Calculated properties

## MgSc2Te4 (magnesium scandium telluride) (Fd-3m, cubic)
r2SCAN+rVV10 results
net spin moment: 0.00 μ_B/atom

## NiPdSi (nickel palladium silicide) (P-62m, hexagonal)
r2SCAN meta-GGA results
average volume per atom: 12.4 A^3/atom